{"formula": "Ti2NbSn", "sg": "Ama2", "xc": "PET-OMat-S (machine-learned potential)", "remark": "without LO-TO splitting", "top optical phonon [cm⁻¹]": 286}
{"formula": "ordered Hf0.5Ti0.5Ni", "sg": "R-3m", "xc": "PBEsol", "remark": "without LO-TO splitting", "top optical phonon [cm⁻¹]": 257}
{"formula": "ScPd4Au5", "sg": "P-1", "xc": "MACE-MPA-0 (machine-learned potential)", "remark": "without LO-TO splitting", "top optical phonon [cm⁻¹]": 198}
{"formula": "HfCu2Al", "sg": "P63/mmc", "xc": "PET-OMat-S (machine-learned potential)", "remark": "without LO-TO splitting", "top optical phonon [cm⁻¹]": 320}
{"formula": "PdNi2Zn3", "sg": "P4/mmm", "xc": "PBEsol", "remark": "without LO-TO splitting", "top optical phonon [cm⁻¹]": 250}
{"formula": "CoNiCuAl", "sg": "F-43m", "xc": "MACE-MPA-0 (machine-learned potential)", "remark": "without LO-TO splitting", "top optical phonon [cm⁻¹]": 303}
{"formula": "Fe3PtNi2", "sg": "Cmmm", "xc": "MACE-MPA-0 (machine-learned potential)", "remark": "without LO-TO splitting", "top optical phonon [cm⁻¹]": 239}
{"formula": "FeCo3Pd2", "sg": "P3m1", "xc": "EAM (force field)", "remark": "without LO-TO splitting", "top optical phonon [cm⁻¹]": 287}
{"formula": "VZnGa2", "sg": "I-4m2", "xc": "PET-OMat-S (machine-learned potential)", "remark": "without LO-TO splitting", "top optical phonon [cm⁻¹]": 262}
{"formula": "Hf2ZnIn", "sg": "P4/mmm", "xc": "PBEsol", "remark": "without LO-TO splitting", "top optical phonon [cm⁻¹]": 190}
{"formula": "Ti6Bi2N", "sg": "P-3m1", "xc": "PET-OMAD-S (machine-learned potential)", "remark": "without LO-TO splitting", "top optical phonon [cm⁻¹]": 573}
{"formula": "MgCu2SnSe4", "sg": "Pmn21", "xc": "PET-OMat-S (machine-learned potential)", "remark": "without LO-TO splitting", "top optical phonon [cm⁻¹]": 278}
{"formula": "CsNaMgO2", "sg": "C2/c", "xc": "LDA", "remark": "without LO-TO splitting", "top optical phonon [cm⁻¹]": 575}
{"formula": "AgHg2AlSe4", "sg": "I-42m", "xc": "PET-OMat-S (machine-learned potential)", "remark": "without LO-TO splitting", "top optical phonon [cm⁻¹]": 323}
{"formula": "ordered Sc0.4In0.2Ga0.4N", "sg": "C2/m", "xc": "PBEsol", "remark": "without LO-TO splitting", "top optical phonon [cm⁻¹]": 605}
{"formula": "Zn6Se5Te", "sg": "P31m", "xc": "Stillinger-Weber (force field)", "remark": "without LO-TO splitting", "top optical phonon [cm⁻¹]": 331}
{"formula": "NiAl5", "sg": "P-3m1", "xc": "MACE-MPA-0 (machine-learned potential)", "remark": "without LO-TO splitting", "top optical phonon [cm⁻¹]": 302}
{"formula": "AuInSn2", "sg": "R3m", "xc": "PBEsol", "remark": "without LO-TO splitting", "top optical phonon [cm⁻¹]": 134}
{"formula": "Sc3HfC2Sb2", "sg": "P3m1", "xc": "PBEsol", "remark": "without LO-TO splitting", "top optical phonon [cm⁻¹]": 528}
{"formula": "RuBiO4", "sg": "P21/c", "xc": "r2SCAN", "remark": "without LO-TO splitting", "top optical phonon [cm⁻¹]": 657}
{"formula": "SrMgCu2Ga2", "sg": "P-3m1", "xc": "PBEsol", "remark": "without LO-TO splitting", "top optical phonon [cm⁻¹]": 266}
{"formula": "Zr4AsN2S", "sg": "P-6m2", "xc": "PBEsol", "remark": "without LO-TO splitting", "top optical phonon [cm⁻¹]": 512}
{"formula": "CaCu2In", "sg": "Pmma", "xc": "PBEsol", "remark": "without LO-TO splitting", "top optical phonon [cm⁻¹]": 232}
{"formula": "MoReS3Te", "sg": "Pm", "xc": "rVV10", "remark": "without LO-TO splitting", "top optical phonon [cm⁻¹]": 375}